a single Ag adatom at a close-packed step of Cu(100)
functional: transition-state theory on r2SCAN+rVV10
remark: this method missed its lab check on barriers
per-path rate constant for adatom hopping on the terrace at 25 °C: 100000 s⁻¹
per-path rate constant for adatom hopping on the terrace at 100 °C: 3e+06 s⁻¹
per-path rate constant for adatom hopping on the terrace at 250 °C: 1.5e+08 s⁻¹
per-path rate constant for adatom hopping on the terrace at 400 °C: 1.3e+09 s⁻¹